Simulation summary

1. monoanion [TiO(C2H3O2)(OH)2(H2O)2]⁻ in water solution, distorted octahedral, singlet, ligand bound by 1 carboxyl O; ligand, in any protonation state: acetate: B3LYP-D4/C-PCM with no outer waters d(Ti–O_carboxyl) 2.114 Å, d(Ti–O_oxo) 1.667 Å, smallest Ti–O bond length to a hydroxido ligand 1.912 Å, longest Ti–OH bond length 1.919 Å, d_min(Ti–OH2) 2.245 Å, longest Ti–O(H2O) bond 2.561 Å
2. aqueous species TiO(C2H2O4)(H2O)4²⁺, distorted octahedral, singlet, ligand bound by 1 carboxyl O, protonated at carboxyl O ×2; ligand, in any protonation state: oxalate: B3LYP-D4/C-PCM with no outer waters d(Ti–O_carboxyl) 2.446 Å, d(Ti–O_oxo) 1.608 Å, d_min(Ti–OH2) 2.039 Å, longest Ti–O(H2O) bond 2.089 Å
3. neutral complex [TiO(C4H2O4)(H2O)3] in water, distorted octahedral, singlet, ligand bound by 2 carboxyl O; ligand, in any protonation state: maleate: B3LYP-D4/C-PCM with no outer waters d(Ti–O_carboxyl) 1.960 Å, d(Ti–O_oxo) 1.632 Å, d_min(Ti–OH2) 2.137 Å, longest Ti–O(H2O) bond 2.524 Å